DFT results

GGA-PBEsol run on NaLiAu2Pb2Te4 (space group P2) finished: calculated direct band gap = 1.197 eV
TASK run on LiSiNO (space group R3m) finished: calculated direct band gap = 6.203 eV
DD-r2SCANH run on Ca4SrO5 (space group I4/m) finished: calculated direct band gap = 6.658 eV
GGA-PBEsol run on InAl2P2Sb (space group Imm2) finished: calculated direct band gap = 0.244 eV
DD-RSH-CAM run on In2Ga2PSb3 (space group Cm), at 3 GPa finished: calculated direct band gap = 0.856 eV
RS-DDH run on CdZnSi2SbP3 (space group P1) finished: calculated direct band gap = 1.464 eV
MS2 run on Sr2AlVO6 (space group Fm-3m), keeping the Sr2AlTaO6 lattice finished: calculated direct band gap = 1.460 eV
HSE run on Mg3CdZn2S6 (space group P3m1) finished: calculated direct band gap = 3.005 eV
SCAN0 run on MgZnPbSnS4 (space group P2/m), uniaxial strain ∥ [010]: -1.2% finished: calculated direct band gap = 1.635 eV
HSE06+D3(BJ) run on InAlTe3 (space group C2/m) finished: calculated direct band gap = 1.066 eV, direction-averaged hole mass mh (harmonic mean) = 0.277 m_e
r2SCAN+SOC run on Mg3Zn3S2Se4 (space group Cm) finished: calculated direct band gap = 2.446 eV
B3LYP run on LuMoO4I (space group C2/m) finished: calculated direct band gap = 1.973 eV, arithmetic mean of the Voigt and Reuss shear moduli = 25.88 GPa, isotropic Young's modulus in the Voigt–Reuss–Hill (VRH) scheme = 68.82 GPa, Poisson's ratio (Voigt–Reuss–Hill average) = 0.330, longitudinal wave speed cL in a polycrystal = 4.259 km/s, transverse sound velocity vt of the polycrystalline aggregate = 2.148 km/s